Calculated properties

1. gas-phase proton-transfer reaction Sn(CH3)4 + HCl → Sn(CH3)3Cl + CH4: ωB97X-D3(BJ) length of the reacting Sn–C bond in the first reactant 2.14 Å, Mayer bond index for the Sn-C bond that reacts in the first reactant 1.02, Hirshfeld partial charge on the Sn atom of the first reactant 0.52 e, bond distance d(H–Cl) (reactant 2, reacting bond) 1.28 Å, BO_Mayer(H–Cl) of the reacting bond in reactant 2 0.99
2. TS of the ligand exchange SnH(CH3)3(g) + SiH4(g) → SnH2(CH3)2(g) + SiH3CH3(g), S = 0 pathway: ωB97X-D3(BJ) length of the breaking Sn–C bond 2.54 Å, Mayer bond order of the scissile tin–carbon bond 0.38, length of the breaking Si–H bond 1.58 Å, Mayer bond order of the scissile silicon–hydrogen bond 0.57, Sn-H distance (forming bond) 1.92 Å, forming-bond Sn-H Mayer BO 0.32
3. gas-phase Al(CH3)2Cl + SnCl4 ligand-exchange product complex before dissociation into Al(CH3)Cl2 and Sn(CH3)Cl3, spin multiplicity 1: ωB97X-D3(BJ) Sn-C bond distance (bond that forms during the reaction) 2.09 Å, Mayer bond order (MBO) of the Sn–C bond created during the reaction 1.11
4. gas-phase AlH(CH3)2 + SnCl4 ligand-exchange product complex before dissociation into AlH(CH3)Cl and Sn(CH3)Cl3, spin multiplicity 1: ωB97X-D3(BJ) Sn-C bond distance (bond that forms during the reaction) 2.10 Å, Mayer bond order (MBO) of the Sn–C bond created during the reaction 1.10